At the r²SCAN level, B3NbSnTi [P-6m2] shows an energy of formation of -0.72 eV/atom.
At the HSE06 level, Al2BiLaO6 [Imm2] shows an energy of formation of -2.75 eV/atom.
At the r²SCAN+rVV10 level, Li3O12Sb4 [P-1] shows an energy of formation of -1.67 eV/atom.
At the r²SCAN level, Ca2Sb [I4/mmm] shows an energy of formation of -1.06 eV/atom.
At the r²SCAN+rVV10 level, Bi12Se19 [C2/m] shows an energy of formation of -0.40 eV/atom.
According to r²SCAN, Tb6Pt4Sn3 [I4/mcm] has an energy of formation of -1.13 eV/atom.
At the r²SCAN level, C3Re4Tc [P63/mmc] shows an energy of formation of -0.04 eV/atom.
According to r²SCAN, Ge2MoN5Ta [P-6m2] has an energy of formation of -0.52 eV/atom.
According to r²SCAN+U, alpha-As2Cu2O7 has an energy of formation of -1.21 eV/atom.
According to r²SCAN+rVV10, SbTe2 [C2/m] has an energy of formation of -0.07 eV/atom.
According to HSEsol, MgAl6Si4C9 [P21/c] has an energy of formation of -0.20 eV/atom.
According to HSEsol, GeMg12Se16Zn3 [I-43m] has an energy of formation of -1.19 eV/atom.
At the HSE06 level, Mg2O5Zn3 [Pna21] shows an energy of formation of -2.01 eV/atom.
At the r²SCAN+U level, Ba7Cu4Ir4LiO24 [P1] shows an energy of formation of -1.76 eV/atom.
According to r²SCAN, ThMgSbN [P63mc] has an energy of formation of -1.15 eV/atom.
According to HSE06, anatase O2Ti has an energy of formation of -3.21 eV/atom. In experiments on it, the formation enthalpy is -941.4 kJ/mol (anatase, 298 K).
According to r²SCAN+U+rVV10, TlNi2GeO3(AsO4) [R-3] has an energy of formation of -1.47 eV/atom.
According to r²SCAN, PtO2 [Pa-3] has an energy of formation of -0.57 eV/atom. In the lab, PtO2 (phase not stated) shows a formation enthalpy of -134 kJ/mol (298 K).
According to r²SCAN, Mn3Rh4Pd2Ga2Ge [P21/m] has an energy of formation of -0.61 eV/atom.
According to r²SCAN, Co2MnRe [Cmcm] has an energy of formation of -0.04 eV/atom.
According to r²SCAN, NdOPZn [P4/nmm] has an energy of formation of -2.00 eV/atom.
According to r²SCAN, RuTc2TiV2 [Cmmm] has an energy of formation of -0.54 eV/atom.
At the r²SCAN level, BaC2K4N4S [I4/mmm] shows an energy of formation of -0.78 eV/atom.
According to r²SCAN+rVV10, AlBiTe3 [P21/m] has an energy of formation of -0.35 eV/atom.
According to r²SCAN, B3Ga2MgTi [P-3m1] has an energy of formation of -0.47 eV/atom.
At the r²SCAN level, GeSiSm2 [Amm2] shows an energy of formation of -0.91 eV/atom.
According to HSEsol, Mg7Cd8Zn16SnTe32 [Cm] has an energy of formation of -0.62 eV/atom.
According to HSE06, CaO8S2Zn [P-4n2] has an energy of formation of -1.90 eV/atom.
At the r²SCAN level, O6Ta2Zn [P-3] shows an energy of formation of -2.70 eV/atom.
At the r²SCAN level, K2GdBr5 [Pnma] shows an energy of formation of -2.10 eV/atom.
According to r²SCAN, Al2Ni6Sc3 [Im-3m] has an energy of formation of -0.59 eV/atom.
At the r²SCAN+rVV10 level, MoO10TiV2 [P21] shows an energy of formation of -2.56 eV/atom.